Q: What does GGA-PBE give for GeSc$_2$SeTe$_3$ (Imm2, No. 44) (-1.2% equibiaxial strain in (001))?
A: The longest Se bond length in the first coordination shell is 2.874 Å and the strain perpendicular to the (001) plane is 0.738 %.

Q: What does GGA-PBE give for ordered MgS$_{0.25}$Se$_{0.5}$Te$_{0.25}$ (Pm, No. 6)?
A: The formation energy from the elements is -1.18 eV per atom.

Q: What does revPBE give for Zr$_2$V (P$\bar{6}$m2, No. 187) (remark: doubtful)?
A: The average Fermi velocity is 2.523 10⁵ m/s.

Q: What does HSE03 give for cuprite-type Ag$_2$O (ε = +1.5% along [110], all other strain components zero)?
A: The calculated minimum direct band gap is 0.949 eV.
In experiments on unstrained Ag2O (Pn-3m), the band gap is 1.2 eV.